Sc3SnC (Pm-3m)
functional: DFT-r2SCAN
cell length a: 4.531 Å
crystal density: 4.742 g/cc
average nearest-neighbour interatomic distance: 2.453 Å
average distance from Sn to its 12 nearest neighbors: 3.204 Å
observed: a = 4.516 Å (cubic antiperovskite)

ordered Hf₀.₅Ti₀.₅Ta₃Si₂ (Amm2)
functional: DFT (LDA)
density of states within about 0.4 eV of the Fermi energy: 0.587 states/eV per atom

OsRb₂O₂F₄ (C2/m), +1.5% shear strain between [010] and [100]
functional: r2SCAN+D3(BJ)-ATM
static ε_r: 7.0

ordered LaZr₀.₅Ti₀.₅Ge (Immm)
functional: DFT-r2SCAN
crystal density: 6.378 g/cc
average nearest-neighbour interatomic distance: 2.924 Å
cell length a: 4.118 Å
b lattice parameter: 4.325 Å
cell parameter along the c axis: 16.43 Å
Ti-site bond length averaged over the 8 nearest neighbours: 2.888 Å

3R-ZIS
functional: SevenNet-l3i5+D3(BJ) (machine-learned potential)
ΔE_f: -0.67 eV/atom

Sr2Hf3O8 (C2/m)
functional: DFT-r2SCAN
static ε_r: 14.2

Al₂GaBP₄ (P3m1)
functional: TPSS
ΔE_f: -0.33 eV/atom

Ag3AuTeSe (R3)
functional: HLE16
conduction-band effective mass: 0.19 m_e